When Li2 Pt1 S3 (#12) is calculated with r2SCAN+rVV10, the density is 5.20 g cm⁻³, the ΔE vs. competing phases is 44 meV per atom and the E_coh per atom is 4.03 eV/atom.
When Ge1 Pt1 U1 (#44) is calculated with the free ion's multiplets, the effective paramagnetic moment μ_eff of the isolated f-electron ion at 300 K is 3.7 Bohr magnetons.